Within RPBE + Boltzmann transport, C14 YOs2 in P63/mmc (remark: the same calculation in r2SCAN missed its lab check; the phonons aren't converged; the lattice has imaginary phonons at 295 K in one or more functionals; the mean free path is too short for Boltzmann transport to be reliable) is found to have a ρ_ph along the a axis at 673 K of 224 uOhm cm, a ρ_c(673 K), phonon-limited of 125 uOhm cm and an orientationally averaged phonon-limited resistivity at 673 K of 177 uOhm cm.